First-principles data

DFT-LDA run on half-Heusler TiIrAs (F-43m) finished: lowest optical phonon at the zone centre (negative if imaginary) = 209.1 cm⁻¹
MVS run on TlYK2I6 (R3, No. 146) finished: hole mass (harmonic mean over directions) = 1.520 m_e
DFT (PBEsol) run on TiMo2Sn (Ama2) finished: theoretical band gap = 0.00 eV
PET-OMat-S (machine-learned potential) run on ZrSc2Fe3Pt6 (C2/m) finished: volume = 15.5 Å³/atom
PET-MAD-S 1.6 (machine-learned potential) run on Hg2Cd4S4TeSe (P1, No. 1) finished: volume = 27.6 Å³/atom
r2SCAN+D3(BJ)-ATM run on BaSrCa2O4 (P4/mmm) finished: volume = 16.7 Å³/atom
GFN1-xTB (tight binding) run on 3R-niobium(IV) selenide (R3m, No. 160), -0.5% biaxial strain parallel to (0001) (remark: doubtful: it relaxed to a cell whose proportions differ from the given one's by over 8%) finished: lowest optical phonon at the zone centre (negative if imaginary) = 95.78 cm⁻¹
DFT-LDA run on Bi2RbCsF8 (C2, No. 5) (remark: doubtful) finished: mean electron mass = 1.30 m_e
HSE06 hybrid DFT run on ZnHg2BeTe4 (Pmm2, No. 25) finished: energy of formation = -0.38 eV/atom
DFT (PBEsol) run on Ti6Ga2C (P-62m) finished: elastic constant C33 = 252.0 GPa, elastic constant C44 = 118.1 GPa, Poisson's ratio (Hill average) = 0.230, longitudinal speed of sound in a polycrystal = 7.100 km/s, transverse speed of sound in a polycrystal = 4.204 km/s, elastic Debye temperature = 569.5 K
r2SCAN meta-GGA run on Sn2Sc6N (Fm-3m, No. 225) finished: electron-phonon coupling constant λ = 0.507, electrons' mean free path at 300 K = 2.412 nm
DFT-LDA run on TiSeHI (R3m, No. 160) finished: elastic constant C13 = 13.22 GPa, elastic constant C33 = 50.54 GPa, elastic constant C44 = 12.33 GPa, Poisson's ratio (Hill average) = 0.249
r2SCAN meta-GGA run on LaCN2Cl (P21/m, No. 11) (remark: without LO-TO splitting) finished: top optical phonon = 2061 cm-1
SevenNet-0 (machine-learned potential) run on Ga2Cu2ScY (P-3m1, No. 164), 3 GPa (remark: without LO-TO splitting) finished: top optical phonon = 206 cm-1
r2SCAN+SOC run on Ga2Se2Te (I41md, No. 109), [001] axis strained uniaxially by +1% finished: energy relative to the unstrained cell = 0.368 meV/atom, uniaxial stress, positive in tension = 0.404 GPa
MACE-MPA-0 (machine-learned potential) run on CaCuAg (Imma) finished: volume = 20.3 Å³/atom
DFT-LDA run on BeHgS2 (Pmc21) finished: volume = 18.4 Å³/atom
HSE06 hybrid DFT run on ordered Si0.5Ge0.375Sn0.125 (R3m, No. 160) finished: energy of formation = 0.08 eV/atom
HSE06 hybrid DFT run on In3LuC6N12 (R3, No. 146) finished: longitudinal speed of sound in a polycrystal = 5.610 km/s, transverse speed of sound in a polycrystal = 2.785 km/s, elastic Debye temperature = 381.8 K
DFT-LDA run on PdIn (Pm-3m), -1.6% uniaxial strain along [110] finished: lowest optical phonon at the zone centre (negative if imaginary) = 142.0 cm⁻¹
r2SCAN meta-GGA run on ordered Cs0.5K0.5Br (R-3m, No. 166), 3 GPa finished: theoretical smallest direct gap = 5.289 eV
BLYP run on Cu3Au-type Cu3Pt (remark: without LO-TO splitting) finished: top optical phonon = 211 cm-1
DFT-LDA run on Zn2LaMg2 (I4/mmm, No. 139) finished: volume = 21.5 Å³/atom
r2SCAN+D3(BJ) run on ordered Hf0.5Ti0.5Te2 (P2/m, No. 10), 1.5 GPa (remark: without LO-TO splitting) finished: top optical phonon = 254 cm-1
PET-MAD-S 1.6 (machine-learned potential) run on VZrN2 (P-6, No. 174) (remark: without LO-TO splitting) finished: top optical phonon = 722 cm-1
DFT-LDA run on GaHgCl4 (P-1, No. 2) finished: energy of formation = -1.12 eV/atom
r2SCAN meta-GGA run on Zn2MgSeTe2 (Imm2, No. 44) finished: lattice constant a = 4.302 Å, lattice constant b = 12.83 Å, lattice constant c = 6.088 Å, density = 4.837 g/cm³, mean distance to the nearest neighbour = 2.547 Å, mean distance from Mg to its 4 nearest neighbours = 2.691 Å
PET-OMat-S (machine-learned potential) run on InAl3As3Bi (P3m1, No. 156) finished: volume = 27.3 Å³/atom
HSE06 hybrid DFT run on ZrHf3CN3 (I4mm, No. 107), in the unit cell of Hf3TiCN3 finished: density of states within about 0.2 eV of the Fermi level = 0.211 states/eV per atom
r2SCAN meta-GGA run on Ru2La2GeSi (P4mm, No. 99), 4 GPa finished: change in volume = -4.945 %
r2SCAN meta-GGA run on AsVO4 (I41/amd, No. 141) finished: hole mass (harmonic mean over directions) = 0.522 m_e
r2SCAN+D4 run on AlGaInN3 (P63mc, No. 186) (remark: doubtful: it includes the strain energy of another functional's geometry) finished: energy of formation = -0.75 eV/atom